[rVV10] monoclinic PtGe3Se4Te4 (Cm, no. 8) (remark: doubtful: the cell and its end members may not have kept one structure): mixing enthalpy with respect to P21/m PtSeTe and P21/m GeSeTe = 42.31 meV/atom
[PBEsol] trigonal HfV2SiC4 (P3m1, no. 156): DOS near EF (about ±0.2 eV) = 0.446 states/eV per atom, GH = 26.68 GPa, isotropic Young's modulus in the Voigt–Reuss–Hill (VRH) scheme = 76.50 GPa, elastic stiffness constant C11 = 288.5 GPa, elastic stiffness constant C12 = 137.5 GPa, elastic stiffness constant C13 = 148.5 GPa
[PET-MAD-S 1.6 (machine-learned potential)] Mg2Cd4S3Se3 (P3m1), +2% biaxial strain in the (0001) plane: strain energy per atom = 5.534 meV/atom, mean in-plane stress (negative in compression) = 1.662 GPa
[HSEsol] MgAlSiN3 (P21) (remark: without LO-TO splitting): highest phonon wavenumber at q = 0 (without LO–TO splitting) = 922 cm^-1
[vdW-DF3-opt2] tetragonal NbVN (P4/nmm, no. 129): computed band gap = 0.00 eV
[PBEsol] orthorhombic TiMoAgAl (Pmmm, no. 47): mean atomic volume = 15.3 Å^3/atom
[LDA] Sr2HgI4 (R-3m): mh* (harmonic average over directions) = 0.743 mₑ
[PBEsol] orthorhombic Ca2NiPtGa (Imm2, no. 44), at 3 GPa: DOS near EF (about ±0.2 eV) = 0.507 states/eV per atom
[r²SCAN+D3(BJ)] trigonal HfZrSnS6 (P312, no. 149) (remark: without LO-TO splitting): highest phonon wavenumber at q = 0 (without LO–TO splitting) = 333 cm^-1
[PBEsol] monoclinic Al2Rh (C2/m, no. 12): DOS near EF (about ±0.2 eV) = 0.441 states/eV per atom, polarization-averaged intraband plasma energy = 4.907 eV, ρ × λ (directional average) = 11.93 10⁻¹⁶ Ω m²
[MACE-MPA-0 (machine-learned potential)] tetragonal CoCu5 (P4/mmm, no. 123): incompressibility = 138 GPa
[LDA] tetragonal ordered Sn0.5Ge0.5S2 (I-4, no. 82), +4.5% biaxial strain in the (100) plane: mean atomic volume = 24.7 Å^3/atom